DFT results

compound & case & functional & remark & result \\
\hline
bare Cu(111) & reaction C3H4F3S* → C3H4F3* + S* at a full inhibitor layer of CF3C2H4SH (bound by CF3C2H4SH → C3H4SF3* + ½ H2; 6.1 per nm²), 1.48 nm² cell & transition-state theory on r²SCAN+rVV10 & this method missed its lab check on layers' densities and losses; a structure isn't fully relaxed; with estimated vibrations & Arrhenius activation energy of the forward reaction at 250 °C 1.51 eV; logarithmic forward prefactor log10(νf/s⁻¹) at 250 °C 13.0; log10 of the forward reaction rate constant in s⁻¹, T = 250 °C -1.5; log10 of the forward turnover frequency in s⁻¹ at 250 °C, neglecting the reverse reaction -1.5 \\
amorphous HfO2 with 6.7 OH/nm² & reaction O-H* + HfI4 → O-HfI3* + HI at a full inhibitor layer of (dimethylamino)trimethylsilane (bound by SiMe3(NMe2) + H* → SiC3H9* + C2H7N; 2.5 per nm²), less one molecule per cell,, supercell area 1.19 nm², p_gas = 10 Pa & transition-state theory on HSE06-D3(BJ)//r²SCAN+rVV10 & not checked against measurements; a higher saddle may lie on the way; a lower path may exist; from a constrained structure, not a true saddle; one patch of a glass that a learned potential made; the rate leaves out the wait in a deeper state, so may be far too fast; the top may be a constrained point on the way into the layer; with estimated vibrations & activation energy of the reaction from the adsorbed state, from the local Arrhenius slope at 250 °C 1.05 eV; decadic logarithm of the rate coefficient in s⁻¹ for reaction out of the adsorbed state at 250 °C 2.7 \\
bare W(110) surface & reaction AlMe3 → AlMe2* + Me* (AlMe3 = trimethylaluminium) at a full inhibitor layer of butanethiol (bound by BuSH → C4H9S* + ½ H2; 6.1 per nm²), less one molecule per cell,, supercell area 1.48 nm², p_gas = 10 Pa & transition-state theory on r²SCAN+rVV10 & not checked against measurements; from a constrained structure, not a true saddle; the inhibitors move aside, over an unknown barrier; the reference layer relaxed to a lower form; the top may be a constrained point on the way into the layer; with estimated vibrations & lg(A/s⁻¹) for the forward reaction of the adsorbed reactant, T = 250 °C 12.1 \\
clean (100)-oriented TiN surface & reaction [C7H6O]* + Mo(CO)6 → [C7H6O]Mo(CO)5* + CO at a full inhibitor layer of benzaldehyde (bound by benzaldehyde → benzaldehyde*; 2.2 per nm²), less one molecule per cell,, surface cell area 1.78 nm² & optB88-vdW//r²SCAN+rVV10 & not checked against measurements; its electronic state is in doubt & reaction energy before product desorption, relative to the separated reactants -0.55 eV; energy of the separated products relative to the separated reactants -0.21 eV \\
bare Ru(0001) surface & reaction Hf(NMe2)4 → Hf(NMe2)3* + NMe2* (Hf(NMe2)4 = tetrakis(dimethylamido)hafnium) at a full inhibitor layer of phenol (bound by phenol → C6H5O* + ½ H2; 2.5 per nm²), less one molecule per cell,, supercell area 1.57 nm², p_gas = 10 Pa & transition-state theory on rev-vdW-DF2//r²SCAN+rVV10 & not checked against measurements; the inhibitors move aside, over an unknown barrier; with estimated vibrations & decadic logarithm of the rate coefficient in s⁻¹ for reaction out of the adsorbed state at 250 °C 1.1 \\
amorphous SiO2 with a methylated surface, used as a model of SiOCH, having 2.8 Si-CH3 and 1.4 OH per square nanometer & reaction O-[C3H9Si]* + Al(iBu)3 → O-Al(iBu)2* + [C3H9Si]iBu (Al(iBu)3 = triisobutylaluminium) at a full inhibitor layer of (dimethylamino)trimethylsilane (bound by SiMe3(NMe2) + H* → SiC3H9* + C2H7N; 0.7 per nm²), supercell area 1.45 nm², p_gas = 10 Pa & transition-state theory on HSE06-D3(BJ)//r²SCAN+rVV10 & not checked against measurements; one patch of a glass that a learned potential made; the slab may have a lower form; with estimated vibrations & decadic logarithm of the rate coefficient in s⁻¹ for reaction out of the adsorbed state at 250 °C -6.9 \\
bare amorphous Al2O3 & tricarbonyl(trimethylenemethane)ruthenium adsorbed on a full inhibitor layer of (dimethylamino)trimethylsilane (bound by SiMe3(NMe2) → SiC4H12N* + CH3*; 0.9 per nm²), 1.11 nm² cell, gas at 10 Pa & transition-state theory on rev-vdW-DF2//r²SCAN+rVV10 & not checked against measurements; one patch of a glass that a learned potential made; with estimated vibrations & log10 θ_mol,eq (fractional, non-reactive) at 250 °C -6.8 \\
amorphous WO3 with 4.1 OH per nm² (a model of tungsten's native oxide), carrying the product of O-H* + Mo(NtBu)2(NMe2)2 → O-Mo(NtBu)2(NMe2)* + HNMe2 & reaction Mo(NtBu)2(NMe2)* + H2 → MoH(NtBu)(NHtBu)(NMe2)*, 1.46 nm² cell, gas at 10 Pa & transition-state theory on HSE06-D3(BJ)//r²SCAN+rVV10 & not checked against measurements; one patch of a glass that a learned potential made; the precursor's own reaction is doubtful; with estimated vibrations & decadic logarithm of the rate coefficient in s⁻¹ for reaction out of the adsorbed state at 250 °C -5.0 \\
bare Mo(110) surface & reaction MoCl5 → MoCl4* + Cl* at a full inhibitor layer of (dimethylamino)dimethyl(octyl)silane (bound by SiMe2(nOct)(NMe2) → SiC12H28N* + ½ H2; 2.6 per nm²), surface cell area 1.54 nm² & r²SCAN+rVV10 & not checked against measurements; from a constrained structure, not a true saddle & TS energy relative to separated reactants -1.17 eV \\